We ran PBEsol on Li2SiS3 (Cmc2_1) and found that its B_0 is 39 GPa.